Simulation summary

With vdW-DF2, we obtain for the (11-20) surface of HgCd2ZnO4 (P3m1) (3.5 Å film) a CBM depth below vacuum of 4.21 eV.
With PBE, we obtain for a (100) slab of orthorhombic Pb<sub>4</sub>SnSeTe<sub>4</sub> (Imm2) (t<sub>film</sub> = 9.1 Å) a CBM depth below vacuum of 3.84 eV.
Calculations on the (11-20) surface of In2AlAs3 (P3m1) (4.3 Å film) with LDA yield a CBM depth below vacuum of 3.92 eV.
With PBE0@PBE, we obtain for an isolated sheet of trigonal Sn<sub>3</sub>SSe<sub>5</sub> (P31m) (2 monolayers) (remark: doubtful) a CBM depth below vacuum of 4.80 eV.